Simulation summary

At the r²SCAN+rVV10 level, BaP15 [P-1] shows an elastic tensor component C44 of 17.8 GPa, an elastic tensor component C55 of 19.6 GPa, an elastic tensor component C66 of 33.1 GPa, an elastic tensor component C14 of -5.6 GPa, an elastic tensor component C15 of -2.2 GPa and an elastic tensor component C16 of 13.3 GPa.

According to r²SCAN+rVV10, Pt2Te [Cmcm] has a Pt 5d electron count per atom (filled states) of 8.9, an occupied Pt 5d band centre relative to EF of -3.56 eV, a Te 5s electron count per atom (filled states) of 1.8, an occupied Te 5s band centre relative to EF of -12.29 eV, a Te 5p electron count per atom (filled states) of 4.0 and an occupied Te 5p band centre relative to EF of -4.41 eV.